DFT results

amorphous InGaZnO4 (a-InGaZnO4), Ga atom (bonded to 4 O; 2.35 Å from the defect) at interstitial H (charge +1; as a hydroxyl; nearest metals Ga at 2.4 Å, Zn at 2.5 Å, In at 2.7 Å, Ga at 2.8 Å and In at 3.1 Å) by HSE06 on r2SCAN geometries (remark: such values missed their lab check; a learned potential made the glass) -> ⁷¹Ga quadrupole coupling constant (C_Q) 23.2 MHz